Simulation summary

crystal	system	method	remark	result
the gas-phase oxidative addition RhCl(PF3) + NH3 → RhH(NH2)Cl(PF3)	-	transition-state theory with Eckart tunneling on CCSD(T)//ωB97X-D3(BJ)	the same calculation in ωB97M-V missed its lab check on rates; needs a change of spin, so may be far slower; may be far slower at low pressure; its basis overbinds saddles with such heavy atoms, so the barrier is probably too low	log10 of the HPL rate coefficient (cm³ molecule⁻¹ s⁻¹) on the singlet PES at 100 °C -11.4; log10 of the HPL rate coefficient (cm³ molecule⁻¹ s⁻¹) on the singlet PES at 200 °C -11.9; log10 of the HPL rate coefficient (cm³ molecule⁻¹ s⁻¹) on the singlet PES at 300 °C -12.1; log10 of the HPL rate coefficient (cm³ molecule⁻¹ s⁻¹) on the singlet PES at 400 °C -12.3
gas-phase oxygen atom transfer reaction MoO2Cl2 + CO → MoOCl2 + CO2	-	transition-state theory with Eckart tunneling on PBE0-D3(BJ)//ωB97X-D3(BJ)	the same calculation in ωB97M-V missed its lab check on rates; needs a change of spin, so may be far slower	log10 of the HPL rate coefficient (cm³ molecule⁻¹ s⁻¹) on the singlet PES at 100 °C -27.9; log10 of the HPL rate coefficient (cm³ molecule⁻¹ s⁻¹) on the singlet PES at 200 °C -24.9; log10 of the HPL rate coefficient (cm³ molecule⁻¹ s⁻¹) on the singlet PES at 300 °C -22.8; log10 of the HPL rate coefficient (cm³ molecule⁻¹ s⁻¹) on the singlet PES at 400 °C -21.4
gas-phase abstraction Ru(CH2CHCHCH2)(PhEt) + Cl → Ru(cyclo[C(CHCH3)CHCHCHCHCH])(CH2CHCHCH2) + HCl	PhEt: ethylbenzene	transition-state theory with Eckart tunneling on PBE0-D3(BJ)//ωB97X-D3(BJ)	not checked against measurements; in ωB97M-V at 300 °C it's limited by collisions, so only an upper bound; overstated, as the saddle lies below the reactants; the pair may be trapped as a complex	log10 k at 100 °C (high-pressure limit, k in cm³ molecule⁻¹ s⁻¹) -9.4; log10 k at 200 °C (high-pressure limit, k in cm³ molecule⁻¹ s⁻¹) -9.4; log10 k at 300 °C (high-pressure limit, k in cm³ molecule⁻¹ s⁻¹) -9.3; log10 k at 400 °C (high-pressure limit, k in cm³ molecule⁻¹ s⁻¹) -9.3
gas-phase ligand exchange Ti(N(CH3)2)3Cp + AlH3 → TiH(N(CH3)2)2Cp + AlH2(N(CH3)2)	-	transition-state theory with Eckart tunneling on PW6B95-D3(BJ)//ωB97X-D3(BJ)	not checked against measurements; in ωB97M-V at 300 °C it's limited by collisions, so only an upper bound; part of the path wasn't followed, so the barrier may be higher; overstated, as the saddle lies below the reactants	log10 k at 100 °C (high-pressure limit, k in cm³ molecule⁻¹ s⁻¹) -9.4; log10 k at 200 °C (high-pressure limit, k in cm³ molecule⁻¹ s⁻¹) -9.3; log10 k at 300 °C (high-pressure limit, k in cm³ molecule⁻¹ s⁻¹) -9.3; log10 k at 400 °C (high-pressure limit, k in cm³ molecule⁻¹ s⁻¹) -9.2
the gas-phase silylation RhH(CO)4 + SiH4 → Rh(SiH3)(CO)4 + H2	-	transition-state theory with Eckart tunneling on CCSD(T)//ωB97X-D3(BJ)	not checked against measurements; its basis overbinds saddles with such heavy atoms, so the barrier is probably too low	log10 k at 100 °C (high-pressure limit, k in cm³ molecule⁻¹ s⁻¹) -43.8; log10 k at 200 °C (high-pressure limit, k in cm³ molecule⁻¹ s⁻¹) -37.4; log10 k at 300 °C (high-pressure limit, k in cm³ molecule⁻¹ s⁻¹) -33.1; log10 k at 400 °C (high-pressure limit, k in cm³ molecule⁻¹ s⁻¹) -30.1
gas-phase abstraction Ru(cymene)(tmm) + OH → Ru(cyclo[C(C(CH3)2)CHCHC(CH3)CHCH])(tmm) + H2O	cymene: p-cymene, tmm: trimethylenemethane	transition-state theory with Eckart tunneling on ωB97M-V//ωB97X-D3(BJ)	not checked against measurements; overstated, as the saddle lies below the reactants	log10 k at 100 °C (high-pressure limit, k in cm³ molecule⁻¹ s⁻¹) -10.2; log10 k at 200 °C (high-pressure limit, k in cm³ molecule⁻¹ s⁻¹) -10.8; log10 k at 300 °C (high-pressure limit, k in cm³ molecule⁻¹ s⁻¹) -11.2; log10 k at 400 °C (high-pressure limit, k in cm³ molecule⁻¹ s⁻¹) -11.4
the gas-phase ligand exchange WF6 + SiCl4 → WClF5 + SiCl3F	-	transition-state theory with Eckart tunneling on ωB97M-V//ωB97X-D3(BJ)	not checked against measurements	log10 k at 100 °C (high-pressure limit, k in cm³ molecule⁻¹ s⁻¹) -33.8; log10 k at 200 °C (high-pressure limit, k in cm³ molecule⁻¹ s⁻¹) -29.7; log10 k at 300 °C (high-pressure limit, k in cm³ molecule⁻¹ s⁻¹) -27.1; log10 k at 400 °C (high-pressure limit, k in cm³ molecule⁻¹ s⁻¹) -25.2
gas-phase proton-transfer reaction SiHCl3 + (CH3)2NNH2 → SiCl3NHN(CH3)2 + H2	-	transition-state theory with Eckart tunneling on r2SCAN-D4//ωB97X-D3(BJ)	the same calculation in ωB97M-V missed its lab check on rates	log10 k at 100 °C (high-pressure limit, k in cm³ molecule⁻¹ s⁻¹) -33.2; log10 k at 200 °C (high-pressure limit, k in cm³ molecule⁻¹ s⁻¹) -29.7; log10 k at 300 °C (high-pressure limit, k in cm³ molecule⁻¹ s⁻¹) -27.2; log10 k at 400 °C (high-pressure limit, k in cm³ molecule⁻¹ s⁻¹) -25.5
gas-phase reaction Si(CH3)3(OCH3) + Si(OH)3(Si(OH)3) → Si(CH3)3(Si(OH)3) + Si(OH)3(OCH3)	second reactant: a molecular model of an oxygen vacancy, which is an Si-Si bond; surface modeled: silica	transition-state theory with Eckart tunneling on PW6B95-D3(BJ)//ωB97X-D3(BJ)	not checked against measurements	log10 k at 100 °C (high-pressure limit, k in cm³ molecule⁻¹ s⁻¹) -35.9; log10 k at 200 °C (high-pressure limit, k in cm³ molecule⁻¹ s⁻¹) -32.1; log10 k at 300 °C (high-pressure limit, k in cm³ molecule⁻¹ s⁻¹) -29.5; log10 k at 400 °C (high-pressure limit, k in cm³ molecule⁻¹ s⁻¹) -27.7
the gas-phase protolysis Al(CH3)2Cl + N2H4 → Al(NH2NH)(CH3)Cl + CH4	-	transition-state theory with Eckart tunneling on PBE0-D3(BJ)//ωB97X-D3(BJ)	the same calculation in ωB97M-V missed its lab check on rates	log10 k at 100 °C (high-pressure limit, k in cm³ molecule⁻¹ s⁻¹) -15.4; log10 k at 200 °C (high-pressure limit, k in cm³ molecule⁻¹ s⁻¹) -15.2; log10 k at 300 °C (high-pressure limit, k in cm³ molecule⁻¹ s⁻¹) -15.0; log10 k at 400 °C (high-pressure limit, k in cm³ molecule⁻¹ s⁻¹) -14.8
gas-phase formation of BCl2CH2CH3 and Zn(C2H5)Cl from BCl3 and Zn(C2H5)2 via ligand exchange	-	transition-state theory with Eckart tunneling on PBE0-D3(BJ)//ωB97X-D3(BJ)	not checked against measurements	log10 k at 100 °C (high-pressure limit, k in cm³ molecule⁻¹ s⁻¹) -17.0; log10 k at 200 °C (high-pressure limit, k in cm³ molecule⁻¹ s⁻¹) -16.6; log10 k at 300 °C (high-pressure limit, k in cm³ molecule⁻¹ s⁻¹) -16.2; log10 k at 400 °C (high-pressure limit, k in cm³ molecule⁻¹ s⁻¹) -16.0
gas-phase abstraction Ni(EtCp)2 + H → Ni(cyclo[C(CH2CH2)CHCHCHCH])(EtCp) + H2	-	transition-state theory with Eckart tunneling on PW6B95-D3(BJ)//ωB97X-D3(BJ)	not checked against measurements; spin-contaminated; part of the path wasn't followed, so the barrier may be higher	log10 k at 100 °C (high-pressure limit, k in cm³ molecule⁻¹ s⁻¹) -15.5; log10 k at 200 °C (high-pressure limit, k in cm³ molecule⁻¹ s⁻¹) -14.7; log10 k at 300 °C (high-pressure limit, k in cm³ molecule⁻¹ s⁻¹) -14.0; log10 k at 400 °C (high-pressure limit, k in cm³ molecule⁻¹ s⁻¹) -13.5
gas-phase proton-transfer reaction SiH2Cl2 + (CH3)3CNH2 → SiHCl2NHC(CH3)3 + H2	-	transition-state theory with Eckart tunneling on ωB97M-V//ωB97X-D3(BJ)	this method missed its lab check on rates	log10 k at 100 °C (high-pressure limit, k in cm³ molecule⁻¹ s⁻¹) -32.8; log10 k at 200 °C (high-pressure limit, k in cm³ molecule⁻¹ s⁻¹) -29.3; log10 k at 300 °C (high-pressure limit, k in cm³ molecule⁻¹ s⁻¹) -26.9; log10 k at 400 °C (high-pressure limit, k in cm³ molecule⁻¹ s⁻¹) -25.1
gas-phase proton-transfer reaction MoF5 + HCl → MoClF4 + HF	-	transition-state theory with Eckart tunneling on PBE0-D3(BJ)//ωB97X-D3(BJ)	the same calculation in ωB97M-V missed its lab check on rates	log10 k at 100 °C (high-pressure limit, k in cm³ molecule⁻¹ s⁻¹) -13.8; log10 k at 200 °C (high-pressure limit, k in cm³ molecule⁻¹ s⁻¹) -13.7; log10 k at 300 °C (high-pressure limit, k in cm³ molecule⁻¹ s⁻¹) -13.6; log10 k at 400 °C (high-pressure limit, k in cm³ molecule⁻¹ s⁻¹) -13.6
homogeneous gas reaction in which Ir(CH2CHCH2)(CO)2 oxidatively adds Si2H6 to afford Ir(CH2CHCH2)(SiH3)2(CO)2	-	transition-state theory with Eckart tunneling on ωB97M-V//ωB97X-D3(BJ)	this method missed its lab check on rates; may be far slower at low pressure	log10 k at 100 °C (high-pressure limit, k in cm³ molecule⁻¹ s⁻¹) -18.9; log10 k at 200 °C (high-pressure limit, k in cm³ molecule⁻¹ s⁻¹) -18.0; log10 k at 300 °C (high-pressure limit, k in cm³ molecule⁻¹ s⁻¹) -17.5; log10 k at 400 °C (high-pressure limit, k in cm³ molecule⁻¹ s⁻¹) -17.0
gas-phase reaction MoH2Cp2 + cyclo[OSiH2OSiH2OSiH2OSiH2] → MoH(OSiH2OSiH2OSiH2OSiH3)Cp2	second reactant: a molecular model of a siloxane ring of four Si; surface modeled: silica	transition-state theory with Eckart tunneling on r2SCAN-D4//ωB97X-D3(BJ)	not checked against measurements; part of the path wasn't followed, so the barrier may be higher	log10 k at 100 °C (high-pressure limit, k in cm³ molecule⁻¹ s⁻¹) -42.6; log10 k at 200 °C (high-pressure limit, k in cm³ molecule⁻¹ s⁻¹) -37.0; log10 k at 300 °C (high-pressure limit, k in cm³ molecule⁻¹ s⁻¹) -33.3; log10 k at 400 °C (high-pressure limit, k in cm³ molecule⁻¹ s⁻¹) -30.7
silylation channel of the gas-phase Al(CH3)2Cl + SiHCl3 reaction leading to Al(SiCl3)(CH3)2 + HCl	-	transition-state theory with Eckart tunneling on ωB97M-V//ωB97X-D3(BJ)	not checked against measurements	log10 k at 100 °C (high-pressure limit, k in cm³ molecule⁻¹ s⁻¹) -37.7; log10 k at 200 °C (high-pressure limit, k in cm³ molecule⁻¹ s⁻¹) -32.9; log10 k at 300 °C (high-pressure limit, k in cm³ molecule⁻¹ s⁻¹) -29.7; log10 k at 400 °C (high-pressure limit, k in cm³ molecule⁻¹ s⁻¹) -27.4
gas-phase formation of SiH3I and AlH2I from SiH2I2 and AlH3 via ligand exchange	-	transition-state theory with Eckart tunneling on PBE0-D3(BJ)//ωB97X-D3(BJ)	not checked against measurements; overstated, as the saddle lies below the reactants	log10 k at 100 °C (high-pressure limit, k in cm³ molecule⁻¹ s⁻¹) -12.0; log10 k at 200 °C (high-pressure limit, k in cm³ molecule⁻¹ s⁻¹) -12.3; log10 k at 300 °C (high-pressure limit, k in cm³ molecule⁻¹ s⁻¹) -12.4; log10 k at 400 °C (high-pressure limit, k in cm³ molecule⁻¹ s⁻¹) -12.5
gas-phase proton-transfer reaction MoF5 + HI → MoF4I + HF	-	transition-state theory with Eckart tunneling on r2SCAN-D4//ωB97X-D3(BJ)	the same calculation in ωB97M-V missed its lab check on rates	log10 k at 100 °C (high-pressure limit, k in cm³ molecule⁻¹ s⁻¹) -14.1; log10 k at 200 °C (high-pressure limit, k in cm³ molecule⁻¹ s⁻¹) -13.9; log10 k at 300 °C (high-pressure limit, k in cm³ molecule⁻¹ s⁻¹) -13.8; log10 k at 400 °C (high-pressure limit, k in cm³ molecule⁻¹ s⁻¹) -13.7
gas-phase formation of CrH(O)2Cl and AlH2Cl from CrO2Cl2 and AlH3 via ligand exchange	-	transition-state theory with Eckart tunneling on CCSD(T)//ωB97X-D3(BJ)	not checked against measurements; overstated, as the saddle lies below the reactants; the pair may be trapped as a complex; its basis overbinds saddles with such heavy atoms, so the barrier is probably too low	log10 k at 100 °C (high-pressure limit, k in cm³ molecule⁻¹ s⁻¹) -11.4; log10 k at 200 °C (high-pressure limit, k in cm³ molecule⁻¹ s⁻¹) -11.7; log10 k at 300 °C (high-pressure limit, k in cm³ molecule⁻¹ s⁻¹) -11.9; log10 k at 400 °C (high-pressure limit, k in cm³ molecule⁻¹ s⁻¹) -12.0
gas-phase reaction Hf(CH3O)3Cp + cyclo[NHSiH2NHSiH2] → Hf(cyclo[NSiH2NHSiH2])(CH3O)2Cp + CH3OH	second reactant: a molecular model of a silazane ring of two Si; surface modeled: silicon nitride	transition-state theory with Eckart tunneling on r2SCAN-D4//ωB97X-D3(BJ)	not checked against measurements; a structure keeps a stray imaginary mode	log10 k at 100 °C (high-pressure limit, k in cm³ molecule⁻¹ s⁻¹) -21.3; log10 k at 200 °C (high-pressure limit, k in cm³ molecule⁻¹ s⁻¹) -20.2; log10 k at 300 °C (high-pressure limit, k in cm³ molecule⁻¹ s⁻¹) -19.5; log10 k at 400 °C (high-pressure limit, k in cm³ molecule⁻¹ s⁻¹) -19.0
silylation channel of the gas-phase TiBr4 + SiHCl3 reaction leading to Ti(SiCl3)Br3 + HBr	-	transition-state theory with Eckart tunneling on PW6B95-D3(BJ)//ωB97X-D3(BJ)	not checked against measurements	log10 k at 100 °C (high-pressure limit, k in cm³ molecule⁻¹ s⁻¹) -40.6; log10 k at 200 °C (high-pressure limit, k in cm³ molecule⁻¹ s⁻¹) -35.0; log10 k at 300 °C (high-pressure limit, k in cm³ molecule⁻¹ s⁻¹) -31.2; log10 k at 400 °C (high-pressure limit, k in cm³ molecule⁻¹ s⁻¹) -28.6
gas-phase reaction Hf(N(CH3)2)4 + cyclo[NHSiH2NHSiH2] → Hf(NHSiH2NHSiH2N(CH3)2)(N(CH3)2)3	second reactant: a molecular model of a silazane ring of two Si; surface modeled: silicon nitride	transition-state theory with Eckart tunneling on PBE0-D3(BJ)//ωB97X-D3(BJ)	not checked against measurements; a structure keeps a stray imaginary mode; overstated, as the saddle lies below the reactants	log10 k at 100 °C (high-pressure limit, k in cm³ molecule⁻¹ s⁻¹) -9.6; log10 k at 200 °C (high-pressure limit, k in cm³ molecule⁻¹ s⁻¹) -9.8; log10 k at 300 °C (high-pressure limit, k in cm³ molecule⁻¹ s⁻¹) -10.7; log10 k at 400 °C (high-pressure limit, k in cm³ molecule⁻¹ s⁻¹) -11.5
homogeneous gas reaction in which CuCl oxidatively adds SiH2Cl2 to afford Cu(SiH2Cl)Cl2	-	transition-state theory with Eckart tunneling on r2SCAN-D4//ωB97X-D3(BJ)	the same calculation in ωB97M-V missed its lab check on rates; needs a change of spin, so may be far slower; may be far slower at low pressure; a path in another spin may be far faster	log10 k_HPL (triplet pathway, T = 100 °C, k in cm³/molecule/s) -38.0; log10 k_HPL (triplet pathway, T = 200 °C, k in cm³/molecule/s) -32.7; log10 k_HPL (triplet pathway, T = 300 °C, k in cm³/molecule/s) -29.2; log10 k_HPL (triplet pathway, T = 400 °C, k in cm³/molecule/s) -26.7